Calculated properties

We ran r²SCAN on FeGeOS (Pca21) (at 300 K) and found that its phonon frequency at 50% of cumulative κ_lat (grain size 100 nm) is 49 cm^-1 and its phonon frequency at 90% of cumulative κ_lat (grain size 100 nm) is 158 cm^-1.
When MgF2 (Pa-3) (at 300 K) is calculated with r²SCAN, the phonon frequency at 50% of cumulative κ_lat (grain size 100 nm) is 156 cm^-1 and the phonon frequency at 90% of cumulative κ_lat (grain size 100 nm) is 367 cm^-1.
We ran r²SCAN on Sr2NbN3 (C2/c) (at 300 K) and found that its phonon frequency at 50% of cumulative κ_lat (grain size 100 nm) is 62 cm^-1 and its phonon frequency at 90% of cumulative κ_lat (grain size 100 nm) is 280 cm^-1.
When spinel zinc thiochromite (at 300 K) is calculated with r²SCAN, the phonon frequency at 50% of cumulative κ_lat (grain size 100 nm) is 89 cm^-1 and the phonon frequency at 90% of cumulative κ_lat (grain size 100 nm) is 197 cm^-1.
When MgPtF6 (R-3) (at 600 K) is calculated with r²SCAN, the phonon frequency at 50% of cumulative κ_lat (grain size 100 nm) is 66 cm^-1 and the phonon frequency at 90% of cumulative κ_lat (grain size 100 nm) is 223 cm^-1.
We ran r²SCAN on ZnMnSe2 (P3m1) (at 300 K) and found that its phonon frequency at 50% of cumulative κ_lat (grain size 100 nm) is 59 cm^-1 and its phonon frequency at 90% of cumulative κ_lat (grain size 100 nm) is 113 cm^-1.
When nickel(II) molybdate (NiMoO4) (Cmcm) (at 300 K) is calculated with r²SCAN+U, the phonon frequency at 50% of cumulative κ_lat (grain size 100 nm) is 88 cm^-1 and the phonon frequency at 90% of cumulative κ_lat (grain size 100 nm) is 227 cm^-1.
When Cs2ThF6 (Immm) (at 300 K) is calculated with r²SCAN, the phonon frequency at 50% of cumulative κ_lat (grain size 100 nm) is 42 cm^-1 and the phonon frequency at 90% of cumulative κ_lat (grain size 100 nm) is 275 cm^-1.
When RbKTl2O2 (Cm) (at 300 K) is calculated with r²SCAN, the phonon frequency at 50% of cumulative κ_lat (grain size 100 nm) is 36 cm^-1 and the phonon frequency at 90% of cumulative κ_lat (grain size 100 nm) is 103 cm^-1.
When Ga4GeSb2Te (I-42m) (at 300 K) is calculated with r²SCAN+rVV10, the phonon frequency at 50% of cumulative κ_lat (grain size 100 nm) is 61 cm^-1 and the phonon frequency at 90% of cumulative κ_lat (grain size 100 nm) is 102 cm^-1.
We ran r²SCAN on GdLu3S6 (P21/m) (at 600 K) and found that its phonon frequency at 50% of cumulative κ_lat (grain size 100 nm) is 53 cm^-1 and its phonon frequency at 90% of cumulative κ_lat (grain size 100 nm) is 108 cm^-1.
We ran r²SCAN on LuCuO2 (P63/mmc) (at 600 K) and found that its phonon frequency at 50% of cumulative κ_lat (grain size 100 nm) is 63 cm^-1 and its phonon frequency at 90% of cumulative κ_lat (grain size 100 nm) is 165 cm^-1.
We ran r²SCAN+rVV10 on Na2CdTeS (P3m1) (at 300 K) and found that its phonon frequency at 50% of cumulative κ_lat (grain size 100 nm) is 41 cm^-1 and its phonon frequency at 90% of cumulative κ_lat (grain size 100 nm) is 148 cm^-1.
When In2AlCrO6 (R3) (at 300 K) is calculated with r²SCAN+U, the phonon frequency at 50% of cumulative κ_lat (grain size 100 nm) is 94 cm^-1 and the phonon frequency at 90% of cumulative κ_lat (grain size 100 nm) is 248 cm^-1.
When Mg2CdTe3 (Cc) (at 300 K) is calculated with r²SCAN+rVV10, the phonon frequency at 50% of cumulative κ_lat (grain size 100 nm) is 34 cm^-1 and the phonon frequency at 90% of cumulative κ_lat (grain size 100 nm) is 82 cm^-1.
When Ca4Hf4O11 (Pm) (at 300 K) is calculated with r²SCAN, the phonon frequency at 50% of cumulative κ_lat (grain size 100 nm) is 67 cm^-1 and the phonon frequency at 90% of cumulative κ_lat (grain size 100 nm) is 295 cm^-1.
When Sr8N4S (F-43m) (at 300 K) is calculated with r²SCAN+rVV10, the phonon frequency at 50% of cumulative κ_lat (grain size 100 nm) is 43 cm^-1 and the phonon frequency at 90% of cumulative κ_lat (grain size 100 nm) is 138 cm^-1.
We ran r²SCAN+U on MgFeSn2O6 (P1) (at 300 K) and found that its phonon frequency at 50% of cumulative κ_lat (grain size 100 nm) is 85 cm^-1 and its phonon frequency at 90% of cumulative κ_lat (grain size 100 nm) is 224 cm^-1.
When Cd2Sn2Sb3As (C2) (at 600 K) is calculated with r²SCAN+rVV10, the phonon frequency at 50% of cumulative κ_lat (grain size 100 nm) is 33 cm^-1 and the phonon frequency at 90% of cumulative κ_lat (grain size 100 nm) is 92 cm^-1.
We ran r²SCAN+rVV10 on AgMnInTe3 (Cm) (at 300 K) and found that its phonon frequency at 50% of cumulative κ_lat (grain size 100 nm) is 32 cm^-1 and its phonon frequency at 90% of cumulative κ_lat (grain size 100 nm) is 76 cm^-1.
When InGeWO6 (P42nm) (at 300 K) is calculated with r²SCAN+U, the phonon frequency at 50% of cumulative κ_lat (grain size 100 nm) is 98 cm^-1 and the phonon frequency at 90% of cumulative κ_lat (grain size 100 nm) is 235 cm^-1.
We ran r²SCAN+rVV10 on CdZnSn2Sb4 (I-4) (at 600 K) and found that its phonon frequency at 50% of cumulative κ_lat (grain size 100 nm) is 37 cm^-1 and its phonon frequency at 90% of cumulative κ_lat (grain size 100 nm) is 91 cm^-1.
We ran r²SCAN on PtSnS (Pca21) (at 600 K) and found that its phonon frequency at 50% of cumulative κ_lat (grain size 100 nm) is 64 cm^-1 and its phonon frequency at 90% of cumulative κ_lat (grain size 100 nm) is 107 cm^-1.
We ran r²SCAN+rVV10 on Cu2BeSnTe4 (I-4) (at 300 K) and found that its phonon frequency at 50% of cumulative κ_lat (grain size 100 nm) is 47 cm^-1 and its phonon frequency at 90% of cumulative κ_lat (grain size 100 nm) is 87 cm^-1.